Computed values

Formula  Symmetry  System  Theory  Remark  Result
β-Ga$_2$O$_3$  -  silicon–vacancy pair moving on the gallium sublattice, path: the lowest for long-range travel within one plane, charge -2  HSE06 hybrid DFT  depends on the cell's size; a rival form or path lies close; not checked against measurements  lowest principal value of the saddle's elastic dipole less the ground state's orientation average (positive if it expands the crystal) -1.0 eV; middle principal value of the saddle's elastic dipole less the ground state's orientation average (positive if it expands the crystal) 2.4 eV; highest principal value of the saddle's elastic dipole less the ground state's orientation average (positive if it expands the crystal) 12.7 eV
amorphous InZnO_x (In/Zn = 1/3)  -  Zn atom (neighbours O at 1.89, 1.94, 2.00 and 2.05 Å; nearest metal Zn at 2.86 Å; 2.51 Å from the defect) at interstitial H (charge 0; as H on metal; nearest metals Zn at 1.7 Å, Zn at 1.8 Å, Zn at 2.5 Å, Zn at 2.8 Å and Zn at 2.8 Å)  LAK on r²SCAN geometries  a learned potential made the glass; the structure isn't a minimum in HSE06; the isotropic part lacks core polarization; this form is never the stable one in HSE06  isotropic ⁶⁷Zn hyperfine coupling -7.2 MHz; principal ⁶⁷Zn hyperfine value (smallest in size) -5.6 MHz; principal ⁶⁷Zn hyperfine value (middle in size) -6.6 MHz; principal ⁶⁷Zn hyperfine value (largest in size) -9.3 MHz
H-covered 4H-SiC(000-1)  -  reaction SiCl2(g) + H* → SiHCl2* (insertion in a surface bond) at a surface C atom, cell cross-section 0.98 nm² parallel to the surface  RPBE//r²SCAN+rVV10  not checked against measurements  activation barrier (from the adsorbed state) 2.09 eV; transition-state energy (relative to the separated reactants) 2.26 eV; reverse barrier 3.16 eV; overall barrier (largest rise from any state to a later one) 2.26 eV
hydroxylated monoclinic HfO$_2$ (-111) facet with 2.3 terminal OH and 2.3 μ-OH groups per nm²  -  O atom (in CH3O3S; bonded to S) of reacted MeSO3H (split into CH3O3S (on Hf) and H (on O)), coverage 0.76 × 10¹⁴ cm⁻²  PBEsol ΔSCF on r²SCAN+rVV10 geometries  not checked against measurements; other products may be lower  core-level O 1s binding-energy shift (relative to O bonded to S in gaseous MeSO3H) -1.63 eV
polar orthorhombic (Pca21) Hf$_{0.5}$Zr$_{0.5}$O$_2$ with In on 12.5% of the cation sites and Ta on 12.5% of the cation sites  -  zero external stress, one Hf$_{12}$Zr$_{12}$In$_4$Ta$_4$O$_{64}$ SQS supercell, one domain, index 1 for the long axis and 3 for the polar axis, pointing along P relative to fluorite  HSE06 hybrid DFT  not checked against measurements  elastic constant C11 275 GPa; elastic constant C22 388 GPa; elastic constant C33 378 GPa; elastic constant C23 124 GPa; elastic constant C13 69 GPa; elastic constant C12 109 GPa
Al-substituted InGaZnO$_4$ (R3m, 25% of the Zn sublattice, 3.1×10²¹ cm⁻³)  -  crystalline, Ga and Zn in distinct layers, ordered neutral dopants, lattice constants fixed at pristine r2SCAN values, SOC neglected  LAK on r²SCAN geometries  the same calculation in HSE06 missed its lab check  theoretical change in the band gap (undoped host with as many electrons in jellium) 0.034 eV; rise of the absorption edge (undoped host with as many electrons in jellium) 2.003 eV; optical effective mass (undoped host with as many electrons in jellium) 0.644 m_e; unscreened plasma energy (undoped host with as many electrons in jellium) 2.56 eV
c-[CCH(O)CH$_2$CH$_2$CCHCH$_2$CH]* + O* → c-[CCH(O)CH$_2$CH$_2$CCHCHCH]* + OH* on Rh(111)  -  -  r²SCAN+rVV10//rev-vdW-DF2  not checked against measurements; the slab's lower magnetic state isn't used  reaction energy (each species adsorbed separately) -0.48 eV
amorphous Si$_{40}$C$_{44}$H$_{60}$ (SiC:H, [H] = 42 at.%)  -  one triplet O2 molecule, at rest in the lowest-energy site of one cell, centered 2.45 Å from the nearest atom of the pristine glass, shortest contact O–H 2.41 Å  r²SCAN+rVV10  the glass is a bond-switching model; the search can miss sites where the gas takes an electron or reacts  Bader charge of the molecule -0.04 e; share of the free molecule's spin that stays on it 0.99; bond length in the molecule 1.226 Å; largest displacement of an atom of the glass 0.10 Å; strain energy of the glass 0.01 eV
rutile SnO$_2$  P4$_2$/mnm, #136  interstitial arsenic atom (As$_{i}$)  r2SCAN meta-GGA  -  Bader charge of the As atom (defect charge +5) 2.81 e
wurtzite AlN  P63mc  Mn on Al's site, neutral, 4 unpaired electrons  HSE06 hybrid DFT  -  on-site force constant of Mn (softest direction) 15.2 eV/Å²; on-site force constant of Mn (intermediate direction) 15.2 eV/Å²; on-site force constant of Mn (stiffest direction) 19.5 eV/Å²
α-cristobalite SiO$_2$(101) surface with 4.9 single silanol groups per nm²  -  C atom (in C7H5O2Ru; bonded to H, 2 C and Ru; one of 5 alike) of the adsorbed product of the step O-H* + RuCpEt(CO)2 → O-Ru(C5H5)(CO)2* + C2H6, coverage 0.61 × 10¹⁴ cm⁻²  PBEsol ΔSCF on r²SCAN+rVV10 geometries  its lab check passed, but had no case like this; the product may have lower forms  core-level C 1s binding energy (from the vacuum level of the adsorbate-free surface, calibrated to one measured line) 291.40 eV
Re2Al  I4/mmm  off-center N on Re's site  PBEsol + defect scattering theory  not checked against measurements  residual resistivity in the dilute limit (averaged over directions) 34.7 μΩ cm per at.%